KInSb4 [#62] (temperature: 600, bands: hse06, carriers: electrons, doping: 19) was studied in strained cells' stresses (r2SCAN), where its longitudinal modulus M passed to AMSET equals 40 GPa.